First-principles data

r2SCAN+rVV10 run on Pt(MeCp)Me3 adsorbed on chlorinated rutile TiO2(110), with 2.6 terminal Cl and 2.6 bridging Cl per nm², not dissociated, surface concentration 0.87E14 cm-2 finished: minimum C-Ti distance between adsorbate C and surface Ti = 2.61 Å, largest Pt-C bond length change, adsorbed minus free molecule = 0.046 Å, largest Δr(C–C) upon adsorption = 0.031 Å